Computed values

When an O atom (bonded to 3 Ga at 1.89 to 1.94 Å) in amorphous InGaZnO4 cooled from the melt at 270 K/ps (undefected host, quenched structure no. 1) is calculated with r2SCAN with semicore states (remark: such values missed their lab check; a learned potential made the glass), the nuclear quadrupole coupling constant C_Q of ¹⁷O is 4.87 MHz.